{"compound": "ZrMoP2", "space_group": "P-6m2", "system": "(11-20) surface, 6.6 Å film", "method": "DFT-PBEsol", "surface energy per unit area [J/m^2]": 2.30}
{"compound": "MgZnO2", "space_group": "R-3m", "system": "(11-20) surface, 7.6 Å film", "method": "DFT-PBE", "surface energy per unit area [J/m^2]": 1.74}
{"compound": "GaAlSb₂", "space_group": "#160", "system": "(11-20) surface plane, 6.6 Å thick layer", "method": "DFT (LDA)", "remark": "doubtful: it includes the strain energy of another functional's geometry", "surface energy per unit area [J/m^2]": 0.69}
{"compound": "BeZn3S3Se", "space_group": "P3m1", "system": "(11-20) surface, 9.4 Å film", "method": "PBE+D3(BJ)", "remark": "doubtful: it includes the strain energy of another functional's geometry", "surface energy per unit area [J/m^2]": 0.50}
{"compound": "In₃Al₂GaN₆", "space_group": "#8", "system": "(010) surface plane, 10.0 Å thick layer", "method": "MACE-MPA-0 (machine-learned potential)", "surface energy per unit area [J/m^2]": 1.33}
{"compound": "delafossite PtCoO₂", "system": "(11-20) surface plane, 5.6 Å thick layer", "method": "DFT-PBE", "remark": "doubtful: it includes the strain energy of another functional's geometry", "surface energy per unit area [J/m^2]": 1.58}
{"compound": "CdO", "space_group": "#225", "system": "(001) surface plane, 9.4 Å thick layer", "expt.": "CdO (Fm-3m): mean surface energy 0.5 J/m² (rough surface enthalpy from heat of dissolution of powder, heat of solution calorimetry)", "method": "DFT-PBEsol", "surface energy per unit area [J/m^2]": 0.68}
{"compound": "quartz-type GeO₂", "system": "(0001) surface plane, 11.4 Å thick layer", "method": "DFT-PBEsol", "surface energy per unit area [J/m^2]": 0.54}
{"compound": "Hg₂SSe", "space_group": "#156", "system": "(11-20) surface plane, 4.3 Å thick layer", "method": "SevenNet-l3i5 (machine-learned potential)", "surface energy per unit area [J/m^2]": 0.06}
{"compound": "B2 ScCd", "system": "(110) surface plane, 12.3 Å thick layer", "method": "WC", "remark": "doubtful: it includes the strain energy of another functional's geometry", "surface energy per unit area [J/m^2]": 1.27}
{"compound": "LiGaO₂", "space_group": "#141", "system": "(001) surface plane, 10.7 Å thick layer", "method": "DFT-PBEsol", "surface energy per unit area [J/m^2]": 1.15}
{"compound": "TiZrN₂", "space_group": "#123", "system": "(110) surface plane, 11.0 Å thick layer", "method": "optB86b-vdW", "remark": "doubtful: it includes the strain energy of another functional's geometry", "surface energy per unit area [J/m^2]": 1.66}
{"compound": "Pd2GeSi", "space_group": "Pmn21", "system": "(100) surface, 3.5 Å film", "method": "DFT-PBEsol", "remark": "doubtful: it includes the strain energy of another functional's geometry", "surface energy per unit area [J/m^2]": 1.37}
{"compound": "NbMoN₂", "space_group": "#187", "system": "(11-20) surface plane, 4.3 Å thick layer", "method": "DFT-PBE", "remark": "doubtful: it includes the strain energy of another functional's geometry", "surface energy per unit area [J/m^2]": 2.32}
{"compound": "MgTe", "space_group": "#181", "system": "(10-10) surface plane, 6.5 Å thick layer", "method": "PET-OMAD-S (machine-learned potential)", "surface energy per unit area [J/m^2]": 0.37}
{"compound": "SnSi₂", "space_group": "#139", "system": "(110) surface plane, 4.7 Å thick layer", "method": "DFT-PBEsol", "surface energy per unit area [J/m^2]": 0.56}
{"compound": "Sn2SeTe", "space_group": "R-3m", "system": "(11-20) surface, 6.5 Å film", "method": "revPBE", "remark": "doubtful: it includes the strain energy of another functional's geometry", "surface energy per unit area [J/m^2]": 0.34}
{"compound": "CrTiN₂", "space_group": "#123", "system": "(110) surface plane, 4.2 Å thick layer", "method": "SevenNet-0 (machine-learned potential)", "surface energy per unit area [J/m^2]": 1.03}
{"compound": "Li₄SSe", "space_group": "#166", "system": "(11-20) surface plane, 8.3 Å thick layer", "method": "revTPSS", "remark": "doubtful: it includes the strain energy of another functional's geometry", "surface energy per unit area [J/m^2]": 0.47}
{"compound": "wurtzite-derived ZnSiN₂", "system": "(100) surface plane, 13.1 Å thick layer", "method": "PET-OMat-S (machine-learned potential)", "surface energy per unit area [J/m^2]": 1.86}
{"compound": "BaCo₂As₂", "space_group": "#139", "system": "(101) surface plane, 7.4 Å thick layer", "method": "DFT-r2SCAN", "remark": "doubtful: it includes the strain energy of another functional's geometry", "surface energy per unit area [J/m^2]": 0.91}
{"compound": "CoNiCu", "space_group": "#44", "system": "(010) surface plane, 3.6 Å thick layer", "method": "DFT-PBE", "surface energy per unit area [J/m^2]": 2.02}
{"compound": "InGaAl₂N₄", "space_group": "#8", "system": "(010) surface plane, 8.1 Å thick layer", "method": "DFT-PBEsol", "surface energy per unit area [J/m^2]": 1.80}
{"compound": "tetragonal InTe", "space_group": "I4/mcm", "system": "(101) surface, 11.1 Å film", "method": "PET-OMat-S (machine-learned potential)", "surface energy per unit area [J/m^2]": 0.28}